Computed values

At the r2SCAN+rVV10 level, Sr3Ti2O7(001)/KCl(100) shows a W_sep of 0.300 J/m², a shortest film–substrate distance of 2.72 angstrom and an interface dipole of 0.0523 eV.

According to DFT-r2SCAN, a PtGe/GaAs(001) Schottky junction has an interface energy per unit area of 0.663 J/m².

According to DFT-HSE06, Ga3AlN4 (space group Pm, #6) has a HSE06 minimum same-k energy spacing from the lowest conduction band to the next near the conduction band minimum (up to 5 eV) of 2.34 eV.

According to r2SCAN+rVV10, R-3m Ca2AsI(10-11) on I-42d CuInS2(110) has a W_sep of 0.646 J/m², a shortest film–substrate distance of 2.66 angstrom and an interface dipole of -1.17 eV.

According to r2SCAN+rVV10, P-4m2 HgCdTe2(001) [zincblende (100)] on Amm2 BaTiO3(100) has a W_sep of 0.391 J/m², a shortest film–substrate distance of 2.64 angstrom and an interface dipole of 0.156 eV.

At the r2SCAN+rVV10 with HSE06 band edges level, Pm-3m AuZn(110) on P-4m2 CdZnTe2(100) [zincblende (110)] (remark: this method failed a lab check: a barrier's change between two metals on one substrate) shows an n-type Schottky barrier height of 0.822 eV and a p-type Schottky barrier height of 0.708 eV.

At the r2SCAN+rVV10 level, LiTaO3(11-20)/AlSb(110) shows a W_sep of 1.19 J/m², a shortest film–substrate distance of 1.80 angstrom and an interface dipole of -1.34 eV.

According to r2SCAN+rVV10 with HSE06 band edges, P42/mnm RuIn3(100) on Fm-3m SrO(100) has a barrier height for holes going from the film to the substrate of 2.86 eV and a barrier height for electrons going from the substrate to the film of -1.36 eV.

According to r2SCAN+rVV10, Fd-3m C(110) on P42/nmc ZrO2(101), fit 2 has a shortest film–substrate distance of 1.42 angstrom.

At the r2SCAN+rVV10 level, LaRh2(110)/Cu(110), lattice match 4 shows a W_sep of 3.19 J/m², a shortest film–substrate distance of 2.41 angstrom and a contact potential across the interface of -0.668 eV.

According to r2SCAN+rVV10, cubic ZrO2(110)/Sr3GeO(100) has a W_sep of 1.20 J/m², a shortest film–substrate distance of 2.31 angstrom and an interface dipole of -0.0257 eV.

At the r2SCAN+rVV10 with HSE06 band edges level, ZnGa2O4(100) with a ZrAl3(001) overlayer (remark: this method failed a lab check: a barrier's change between two metals on one substrate) shows an n-type Schottky barrier height of 0.618 eV and a p-type Schottky barrier height of 3.80 eV.

At the r2SCAN with HSE06 band edges level, an Al/InGaP2(110) Schottky junction (remark: this method failed a lab check: a barrier's change between two contacts on one III–V crystal; this method failed a lab check: a barrier's change between two nitrides or other such compounds on Si or Ge) shows an n-type Schottky barrier height of 0.832 eV and a p-type Schottky barrier height of 0.901 eV.

At the r2SCAN+rVV10 level, 1L WSSe (S side down) on an AuIn2(111) electrode shows an unrelaxed separation energy per unit area of 0.446 J/m², a height of the monolayer above the substrate surface of 2.78 angstrom, a contact work function of 4.21 eV and a vacuum-level shift ΔE_vac upon sheet adsorption of -0.430 eV.

At the r2SCAN+rVV10 with HSE06 band edges level, a film of Sn(100) on baddeleyite-type HfO2(111) shows an n-type Schottky barrier height of 1.63 eV.

At the r2SCAN+rVV10 with HSE06 band edges level, a film of Ir(111) on CdF2(110) shows an n-type Schottky barrier height of 1.28 eV.

At the r2SCAN+rVV10 level, Fm-3m Pt(110) on R-3c AlF3(10-14), fit 2 shows a shortest film–substrate distance of 2.17 angstrom and an interface dipole of -2.52 eV.

At the r2SCAN+rVV10 with HSE06 band edges level, Ca2SiO4(100) with a Cu(111) overlayer, lattice match 2 (remark: this method failed a lab check: a barrier's change between two metals on one substrate) shows an n-type Schottky barrier height of 2.67 eV and a p-type Schottky barrier height of 3.26 eV.

According to r2SCAN+rVV10, TiW(110) [bcc (110)]/ErMg(110), lattice match 3 has a W_sep of 2.94 J/m², a shortest film–substrate distance of 2.88 angstrom and a contact potential across the interface of 0.885 eV.

At the r2SCAN+rVV10 level, I4/mcm CoSn2(110) on P212121 BaSiO3(001) (remark: this method failed a lab check: work of separation) shows a W_sep of 0.736 J/m².

According to r2SCAN+rVV10, P63/mcm Nb5N6(10-10) on P4132 Nb3Al2C(100) has a W_sep of 3.87 J/m², a shortest film–substrate distance of 1.93 angstrom and a contact potential across the interface of -0.548 eV.

According to r2SCAN+rVV10 with HSE06 band edges, P21/m Ir4Si5(001) on P63/mmc YCuO2(11-20), fit 2 (remark: this method failed a lab check: a barrier's change between two metals on one substrate) has an n-type Schottky barrier height of 1.79 eV and a p-type Schottky barrier height of 2.14 eV.

According to r2SCAN+rVV10, Ta6S(100)/Cu(100), lattice match 3 has a W_sep of 3.24 J/m², a shortest film–substrate distance of 2.34 angstrom and a contact potential across the interface of -0.662 eV.

At the r2SCAN+rVV10 level, P-1 HfZrO4(101) [baddeleyite (-101)] on P21/m TiS3(001) shows a W_sep of 0.534 J/m², a shortest film–substrate distance of 2.88 angstrom and an interface dipole of 0.778 eV.